Relaxed structures from a DFT study of the reaction RuCl4* → RuCl3* + Cl* on Al-terminated RuAl(100) precovered with 4.7 C2H5 per nm²

They can include metastable forms and reference structures, such as a clean host or a free molecule. Learned potentials proposed many of the starting structures, and made any amorphous part.

A slab (Al48C10H25Ru36), relaxed in rev-vdW-DF2 with the first 48 atoms held:
119
Lattice="10.7907 0 0 -4.1503 9.9606 0 0 0 27.5" pbc="T T F"
Al 0 0 6
Al 4.15 0.83 6
Al 8.3 1.66 6
Al 1.66 2.49 6
Al 5.81 3.32 6
Al -0.83 4.15 6
Al 3.32 4.98 6
Al 7.471 5.81 6
Al 0.83 6.64 6
Al 4.98 7.471 6
Al -1.66 8.3 6
Al 2.49 9.131 6
Ru 2.075 0.415 7.496
Ru 6.225 1.245 7.496
Ru -0.415 2.075 7.496
Ru 3.735 2.905 7.496
Ru 7.886 3.735 7.496
Ru 1.245 4.565 7.496
Ru 5.395 5.395 7.496
Ru -1.245 6.225 7.496
Ru 2.905 7.056 7.496
Ru 7.055 7.886 7.496
Ru 0.415 8.716 7.496
Ru 4.565 9.546 7.496
Al 0 0 8.993
Al 4.15 0.83 8.993
Al 8.3 1.66 8.993
Al 1.66 2.49 8.993
Al 5.81 3.32 8.993
Al -0.83 4.15 8.993
Al 3.32 4.98 8.993
Al 7.471 5.81 8.993
Al 0.83 6.64 8.993
Al 4.98 7.471 8.993
Al -1.66 8.3 8.993
Al 2.49 9.131 8.993
Ru 2.075 0.415 10.489
Ru 6.225 1.245 10.489
Ru -0.415 2.075 10.489
Ru 3.735 2.905 10.489
Ru 7.886 3.735 10.489
Ru 1.245 4.565 10.489
Ru 5.395 5.395 10.489
Ru -1.245 6.225 10.489
Ru 2.905 7.056 10.489
Ru 7.055 7.886 10.489
Ru 0.415 8.716 10.489
Ru 4.565 9.546 10.489
Al 10.772 0.005 11.971
Al 4.146 0.815 11.969
Al 8.309 1.646 11.972
Al 1.669 2.502 11.967
Al 5.812 3.325 11.982
Al -0.846 4.152 11.989
Al 3.303 5.001 11.987
Al 7.482 5.811 11.975
Al 0.852 6.645 12.002
Al 4.971 7.459 11.996
Al -1.646 8.292 11.978
Al 2.488 9.132 11.996
Ru 2.06 0.412 13.505
Ru 6.217 1.256 13.491
Ru -0.406 2.106 13.509
Ru 3.763 2.915 13.504
Ru 7.861 3.723 13.514
Ru 1.198 4.582 13.533
Ru 5.396 5.383 13.517
Ru -1.197 6.204 13.536
Ru 7.038 7.89 13.5
Ru 2.914 7.111 13.574
Ru 0.456 8.687 13.554
Ru 4.54 9.496 13.553
Al 8.306 1.645 14.74
Al 10.763 0.017 14.779
Al 4.143 0.819 14.754
Al 1.681 2.516 14.766
Al 3.297 4.999 14.76
Al 7.49 5.814 14.754
Al -1.653 8.278 14.762
Al 5.798 3.322 15.079
Al -0.885 4.138 15.07
Al 0.874 6.622 15.098
Al 5.014 7.424 15.073
Al 2.509 9.17 15.122
H 6.251 0.911 16.813
H 7.621 5.152 16.968
H 3.109 5.519 17.019
C 2.18 9.791 17.027
C 5.6 3.321 17.102
C -1.267 4.059 17.062
C 1.145 6.51 17.102
C 5.297 7.429 17.073
H 1.138 9.477 17.239
H 6.14 9.464 17.184
H 3.432 3.095 17.325
H 9.088 3.057 17.255
H 4.307 1.563 17.424
H 1.748 4.425 17.387
H 5.585 4.38 17.418
H 5.606 6.417 17.389
H 1.505 7.493 17.435
H 7.343 8.165 17.35
H -1.794 6.138 17.521
H 4.318 7.594 17.547
H 6.511 2.9 17.567
C 8.56 5.128 17.57
C 2.132 5.443 17.558
H 0.184 6.356 17.616
C 6.306 8.444 17.606
C 4.363 2.635 17.69
H -0.337 4.089 17.655
H 8.206 0.01 18.144
C 3.012 9.659 18.303
H 8.211 4.966 18.605
H 2.411 5.514 18.625
H 3.033 8.628 18.691
H 6.264 8.575 18.702
H 4.336 2.678 18.793
H 6.756 0.333 19.11
